| Crystal | Space group | Case | Theory | Remark | Result |
|---|---|---|---|---|---|
| splitting of surface-bound H2O2 into 2 surface-bound OH fragments on molybdenum(110) with a pre-existing chlorine coverage of 8.9 atoms per nm² | - | in-plane cell area 1.12 nm² | harmonic transition-state theory on r²SCAN+rVV10//rev-vdW-DF2 | the same calculation in rev-vdW-DF2 missed its lab check on clean surfaces' barriers; an adsorbed state may be short-lived; only a state on top of the layer, and a chemisorbed one may have been missed; the barrier may be too high, as the path starts above the reactants' lowest state; the layer rearranges into a higher form than its reference, and a lower one may exist; the saddle is mainly another motion than the bond's breaking | 200 °C forward rate constant, log10(k/s⁻¹) 1.6; 300 °C forward rate constant, log10(k/s⁻¹) 3.3; 400 °C forward rate constant, log10(k/s⁻¹) 4.4 |
| SiH3(NMe2) adsorbed on bare anatase TiO2(001) | - | coverage 0.78 × 10¹⁴ cm⁻², molecular state | rev-vdW-DF2//r²SCAN+rVV10 | not checked against measurements; the real surface's reconstruction is left out; the surface is metastable, as it has a lower form | binding energy to the surface (negative if bound) -1.92 eV |
| gaseous ReO2F2 | - | name: difluorodioxorhenium | G0W0@ωB97X-D3(BJ)//ωB97X-D3(BJ) | not checked against measurements | electron binding energy of occupied level 1, numbered downward from the highest with degenerate levels taken together 10.1 eV; electron binding energy of occupied level 2, numbered downward from the highest with degenerate levels taken together 13.2 eV; electron binding energy of occupied level 3, numbered downward from the highest with degenerate levels taken together 14.0 eV; electron binding energy of occupied level 4, numbered downward from the highest with degenerate levels taken together 14.6 eV; electron binding energy of occupied level 5, numbered downward from the highest with degenerate levels taken together 14.7 eV; electron binding energy of occupied level 6, numbered downward from the highest with degenerate levels taken together 15.1 eV |
| amorphous In-Ga-Zn oxide (In:Ga:Zn = 2:3:1) | - | Ga atom (bonded to 4 O; 2.69 Å from the defect) at interstitial H (charge -1; as H on metal; nearest metals Ga at 1.7 Å, Zn at 1.8 Å, Ga at 2.7 Å, Ga at 3.1 Å and In at 3.2 Å) | r2SCAN | not checked against measurements; a learned potential made the glass; usually not the lowest form at this charge; without the cell's charged background, about 0.2 eV higher per unit of positive charge; with the core hole its sign may differ | initial-state gallium 1s core-electron binding energy minus its mean value in the film without defects 0.19 eV; ΔEB(Ga 1s, initial state) with respect to the same site in the defect-free cell 0.12 eV |
| α-Al2O3 | R-3c | C on Al's site next to Ca on Al's site, in its lowest form at each charge | HSE06 | not checked against measurements | relaxation volume ΔV_rel of the -2 charge state, Fermi energy at the valence band edge 17.1 Å^3; defect relaxation volume in charge state -2 at EF = E_CBM 0.7 Å^3; sensitivity of the defect formation energy to biaxial tensile strain in the (001) plane, charge state -2, electron chemical potential at the VBM -708 meV/%; rate of change of the formation energy with uniaxial-stress tensile strain along [100], q = -2, Fermi energy at the valence band edge, lowest value over orientations -354 meV/%; maximum strain derivative of the defect formation energy over orientations, uniaxial tension along [100], charge state -2, Fermi level at the VBM -173 meV/% |
| V_O+H complex in a-InSnO with In:Sn = 5:1 | - | averaged across sites, EF at the CBM, relative to half the O2 and half the H2 energies | DD-PBE0 | a learned potential made the glass; not checked against measurements; some of its traps are shallow in r2SCAN, and may ionise in a larger cell; at some sites another trap is over 1 eV lower | defect formation energy, q = -1 4.80 eV |
| Bi-site Sb in free-standing BiOCl single layer | - | - | dielectric-dependent range-separated hybrid r²SCAN | such values missed their lab check | E(0/2+) - E_VBM 1.67 eV; E_CBM - E(0/2+) 3.26 eV; ε(+2/0) vs. vacuum -7.13 eV |
| transition state of the gas-phase addition MoO2(acac)2 + HCHO → Mo(HCOO)(acac)2(OH) | - | triplet path, step 1 of 2; acac: acetylacetonate | ωB97X-D3(BJ) | - | d(H–C) for the bond broken by the reaction 1.14 Å; H-C Mayer bond order (bond broken by the reaction) 0.80; distance between the H and O atoms that become bonded in the reaction 1.78 Å; H-O Mayer bond order (bond formed by the reaction) 0.13; distance between the C and O atoms that become bonded in the reaction 4.40 Å; C-O Mayer bond order (bond formed by the reaction) 0.00 |
| gas-phase ligand exchange PtH2(CH3)Cp + SiH4 → PtH3Cp + SiH3CH3 | - | - | ωB97X-D3(BJ) | - | internuclear separation of the reacting Pt–C bond in the first reactant 2.06 Å; MBO of the reacting Pt–C bond in reactant 1 0.91; Hirshfeld atomic charge on platinum in reactant 1 0.34 e; Si–H bond length (reacting bond, second reactant) 1.48 Å; Mayer bond order (MBO) of the reactive Si–H bond in the second reactant 0.96; net atomic charge of Si in the second reactant from Hirshfeld analysis 0.29 e |
| bare Ru(0001) surface | - | Co atom (bonded to 3 C and N, and to 2 Ru of the surface) of intact adsorbed Co(CO)3(NO), surface coverage 0.99 nm⁻² | r²SCAN ΔSCF on r²SCAN+rVV10 geometries | not checked against measurements; partly dissociated, with a bond stretched by over 18%; less sure for a transition metal in a compound | Co 2p3/2 CLS after adding the surface's pre-adsorption work function (ref. Co bonded to N and 3 C in Co(CO)3(NO) gas) -3.55 eV; initial-state part of the Co 2p3/2 shift (relative to Co bonded to N and 3 C in gaseous Co(CO)3(NO), after adding the adsorbate-free surface's work function) -0.72 eV; final-state (screening) part of the Co 2p3/2 shift (relative to Co bonded to N and 3 C in gaseous Co(CO)3(NO), after adding the adsorbate-free surface's work function) -2.83 eV |
| Ta2C | P-3m1 | Pt migration by the vacancy mechanism, on Ta's site, paired with a vacancy of Ta | PBEsol on r²SCAN geometries | not checked against measurements; the host rearranges differently round the pair and the lone vacancy | solute–vacancy binding energy (positive = attractive) 1.14 eV |
| cyclo[CCCCHCH](a) → CCHCHCC(a) step on a Ti5Si3(0001) slab with mixed Si–Ti termination | - | - | RPBE//rev-vdW-DF2 | not checked against measurements; the program warned about an electronic state | energy change of the surface reaction, each species adsorbed on its own 0.93 eV |
| oxidative attack of H2O2 on the Si–Ge bond of the Si(OH)F2–GeH3 cluster model of SiGe in water | - | extra explicit H2O: 3, etchant: 1 mol/L, reaction type: multistep oxidation | ωB97M-V/SMD//B3LYP-D4 | this method missed its lab check; the change with temperature is unreliable; ωB97M-V's barriers for Ge and SiGe are far above those from measured etch rates | Gibbs free energy barrier at 80 °C (largest rise from the reactants or any preceding minimum) 81.1 kJ/mol; log10 of the Eyring rate constant per bond (s⁻¹) at 80 °C and 1 M etchant 0.9 |
| beta-Si3N4 | - | gallium-on-silicon substitution (Ga_Si), charge state q = 0, spin S = 1/2, defect density 1×10²⁰ cm⁻³, relaxation time approximation at 300 K | r²SCAN + T-matrix and Boltzmann transport | this method missed its lab check; leaves out scattering by the defect's spin or reorientation; may not be converged in the phonon mesh; this method makes the pure crystal's conductivity far too high; sensitive to a small gap between the defect's levels | 50% accumulation frequency of the lattice thermal conductivity 2.7 THz; phonon MFP Λ at κ_cum/κL = 50% 480 nm |
| pristine Ta(110) surface | - | reaction OMe* → H2C=O* + H* (ligand's decomposition on a metal; following MeOH → OMe* + H), A = 1.23 nm² per surface cell | r²SCAN+rVV10 | - | transition-state interatomic distance of the C–H bond broken in the reaction 1.43 Å; lower bound on ν‡ (imaginary mode, absolute value) 900 cm^-1 |
| amorphous In-Ga mixed oxide with a molar In-to-Ga ratio of 1:2 | - | O atom (bonded to 3 Ga; 3.30 Å from the defect) at an O vacancy holding one H (charge -1; as H on metal; the missing O was bonded to 3 In and 1 Ga; nearest metals Ga at 1.8 Å, In at 2.2 Å, In at 2.4 Å, In at 2.7 Å and Ga at 2.8 Å) | r2SCAN | such values missed their lab check; a learned potential made the glass; metals trap two of the electrons, and in HSE06 such forms are almost never as stable as charge +1; includes a lasting rearrangement of the glass | nuclear quadrupole coupling constant C_Q of ¹⁷O 3.92 MHz; electric field gradient asymmetry parameter 0.57 |
| amorphous Ga-Zn mixed oxide with a molar Ga-to-Zn ratio of 1:2 | - | O atom (neighbours Ga at 1.82 Å (which has 4 O), Zn at 1.91 Å (4 O), Zn at 1.97 Å (4 O)), pristine, quenched model 6, 1 eV broadening, energies calibrated against the measured ZnO peak | r²SCAN with a full core hole | not checked against measurements; a learned potential made the glass | maximum cross-section σ_max of the 1st of 2 O K-edge absorption peaks 1.13 Mb; maximum cross-section σ_max of O K-edge absorption peak 2 of 2 0.46 Mb |
| amorphous mixed oxide of indium, gallium and zinc in the atomic proportions 1:4:1 | - | O atom (bonded to 2 Ga and 1 Zn; to 2 Ga without the defect; 3.93 Å from the defect) at an O vacancy with one H 2.5 Å away (charge +1; as H on metal; the missing O was bonded to 3 Ga; the metals nearest to the vacant site are Ga at 1.8 Å, Ga at 2.2 Å, Ga at 2.3 Å, Zn at 2.8 Å and Ga at 3.1 Å) | r2SCAN | such values missed their lab check; a learned potential made the glass | nuclear quadrupole coupling constant C_Q of ¹⁷O -4.67 MHz; electric field gradient asymmetry parameter 0.45 |
| α-cristobalite SiO2(101) with 4.9 single silanols per nm² | - | Mn atom (in CHMnO2; bonded to O, and to 3 O of the surface) of the adsorbed product of the step O-Mn(EtCp)* + HCOOH → O-Mn(O2CH)* + EtCpH (earlier: Mn(EtCp)2 binds at O-H and loses EtCp as EtCpH), coverage 0.61 per nm² | HSE06 ΔSCF on r²SCAN+rVV10 geometries | its lab check passed, but had no case like this; its calibration, in a metal, may not carry over; the product may have lower forms; less sure, as electrons probably drifted into a level that the hole pulls down; about the mean of a spin-split line; less sure for a transition metal in a compound | Mn 2p3/2 core-level binding energy (CLBE, from the surface's pre-adsorption vacuum level, aligned to one measured peak) 647.82 eV |
| CHNH2* → CHNH* + H* on the Si-terminated Mo5Si3(110) surface | - | - | optB88-vdW//rev-vdW-DF2 | the same calculation in rev-vdW-DF2 missed its lab check | forward barrier Ea,fwd, referenced to the adsorbed reactant 1.24 eV |
| rock salt AlN with In on 12.5% of the cation sites and Y on 12.5% of the cation sites | - | stress-free, one quasi-random Al36In6Y6N48 cell | r²SCAN+rVV10 | - | ECN(N) 5.3; average bond length lav of N 2.091 Å |
| polar orthorhombic (Pca21) ZrO2 with Tb on 6.25% of the cation sites and compensating vacancies on 1.56% of the O sites | - | stress-free, one quasi-random Zr30Tb2O63 cell, lowest unconstrained path found for polarization reversal in 32 formula units | HSE06 on r²SCAN+rVV10 geometries | not checked against measurements | polarization reversal barrier 16.0 meV per formula unit |
| hydroxyl-covered wurtzite-type ZnO(0001) bearing 5.6 bridge-bonded OH groups per square nanometer | - | surface O atom (bonded to H and 2 Zn; accepting an H bond from O; 0.3 Å above the adsorbate-free surface's top heavy atom) beside intact adsorbed SiH2Cl2, surface coverage 0.92 nm⁻² | r²SCAN on r²SCAN+rVV10 geometries | the slab has an unscreened polarization field; at best metastable, as a reacted form is lower; a bond of the surface opens | Q_Bader of O (ground state) -1.27 e; QTAIM charge of O in the presence of the core hole, including the hole's charge -0.79 e |
| substitutional Hf on the Si site near the interface of orthorhombic Hf0.5Zr0.5O2(100) on amorphous SiO2 | - | at a depth of 1.2 Å in amorphous SiO2 from interface 2, 4-fold coordinated by O | HSE06 | one site in one model; a metastable level; its rebonding leaves an atom further out short of a bond; involves a charge at which the stack's own anions bond to each other; this method missed its lab check | thermodynamic transition level (+2/+1) with respect to the valence band maximum of orthorhombic Hf0.5Zr0.5O2 1.44 eV; E_CBM(orthorhombic Hf0.5Zr0.5O2) − ε(+2/+1) 4.13 eV; E(+2/+1) − EV, with EV of amorphous SiO2 1.92 eV; separation between the amorphous SiO2 conduction-band edge and the +2/+1 trap level, EC − Et 5.55 eV |